Task: estimate the DFT-PBEsol result for Ta-site Rh at an edge dislocation with b ∥ ⟨100⟩ in tantalum [Im-3m, no. 229] (b = ⟨100⟩, line direction ⟨011⟩, slip plane (011), defect spacing of 9.3 Å along the line).
Answer: distance from Rh to its nearest atom (at the core) 2.59 Å, Löwdin charge of Rh (at the core) 0.24 e, distance of its best site from the core's centre 1.3 Å and excess Voronoi volume of its best site in the clean core -9.6 %